First-principles data

| Crystal | Symmetry | System | Functional | Remark | Isotropic hyperfine parameter a(⁶⁹Ga) [MHz] | Anisotropic part (A∥ − a$_{iso}$)/2 of the ⁶⁹Ga hyperfine interaction [MHz] |
|---|---|---|---|---|---|---|
| wurtzite GaN | P63mc | Cd on Ga's site next to Mg on Ga's site, charge -1, spin 1/2, about Cs symmetry, nucleus: Ga with 4 N at 1.91 to 1.95 Å, 1.91 Å from the atom with the most spin, mean of 2 alike | r2SCAN on HSE06 geometries | the isotropic part lacks core polarization; in a test radical the isotropic part was over 25% off the all-electron value | -82.7 | -1.55 |